First-principles data

a-InGaZnO4 at a low density of 4.75 g/cm³, H atom (neighbours In at 1.92 Å (which has 4 O), In at 1.97 Å (4 O); nearest O at 2.69 and 2.72 Å) at an O vacancy holding one H (charge +1; as H on metal; the missing O was bonded to 3 In; nearest metals In at 2.2 Å, In at 2.2 Å, In at 3.0 Å, Zn at 3.2 Å and In at 3.7 Å) by LAK on r²SCAN geometries (remark: such values missed their lab check, which had only other elements; a learned potential made the glass) -> ²H C_Q 0.050 MHz, asymmetry parameter of the nuclear quadrupole interaction 0.28